First-principles data

HSE06 gives Ag2BeSiS4 in I-4 a computed energy gap of 3.38 eV. HSE06 gives LiAg3Mg4Zn4Al4O16 in P1 a computed energy gap of 2.75 eV. HSE06 gives MgCrO4 in R-3c a computed energy gap of 3.86 eV. r²SCAN predicts that BaGeP$_2$ in P4$_1$2$_1$2 has a computed energy gap of 1.11 eV.